Computed values

At the HSE06 hybrid DFT level, a zirconium atom occupying a palladium lattice site in pyrite-type PdSe$_{2}$ (1 out of 8) shows a N(E) within ~0.4 eV of E$_{F}$ of 0.475 states/eV per atom.
According to r2SCAN+D3(BJ), a neutral phosphorus-on-germanium antisite defect in Ti$_{4}$GeC$_{2}$P (space group P$\bar{6}$m2, #187) (supercell size: 32 atoms) has a N(E) within ~0.4 eV of E$_{F}$ of 0.408 states/eV per atom.
At the r2SCAN meta-GGA level, ordered Hf$_{0.75}$Zr$_{0.25}$TiMnRu (space group P$\bar{4}$3m, #215) (remark: doubtful) shows a N(E) within ~0.4 eV of E$_{F}$ of 0.725 states/eV per atom, a near-E$_{F}$ spin polarization of -65.51 %, a highest Gamma-point phonon wavenumber of the calculated cell of 249.5 cm-1, a maximum spin magnetic moment on a single atom of 1.732 μB, an orbital contribution to the magnetic moment of the most magnetic element of 0.020 μB and an energy relative to the composition-weighted average of ZrTiMnRu and HfTiMnRu in their F$\bar{4}$3m forms of 0.683 meV/atom.
According to rev-vdW-DF2, Au8Ag3In2 (space group Cmmm) (remark: doubtful) has a N(E) within ~0.4 eV of E$_{F}$ of 0.308 states/eV per atom.
According to AM05, a copper atom occupying a palladium lattice site in AlNi$_{4}$PdP (space group P4/mmm, #123) (1 out of 4) has a N(E) within ~0.4 eV of E$_{F}$ of 0.338 states/eV per atom.
At the HISS level, a neutral Mg interstitial in Mg3AuN (space group Pm-3m) (40-atom cell) (remark: doubtful) shows a N(E) within ~0.4 eV of E$_{F}$ of 0.256 states/eV per atom.
According to r2SCAN+rVV10, ZnCu$_{4}$Ca$_{2}$Ge$_{3}$ (space group P$\bar{4}$m2, #115) has a N(E) within ~0.4 eV of E$_{F}$ of 0.382 states/eV per atom.
At the GGA-PBEsol level, Bi$_{5}$Ca$_{8}$S (space group I$\bar{4}$, #82) shows a N(E) within ~0.4 eV of E$_{F}$ of 0.413 states/eV per atom.